Calculated properties

## an O dangling bond (backed by two Al) with F in place of the O near the interface of amorphous Al2O3 on monolayer MoS2, 2.0 Å into the amorphous Al2O3 from interface 2
HSE06+D3(BJ) results
remark: one site in one model
net spin moment (charge state 0): 0.00 μB
length of the F atom's shortest bond, to Al (charge state 0): 1.768 Å
intrinsic atomic orbital (IAO) charge of the F atom (charge state 0): -0.52 e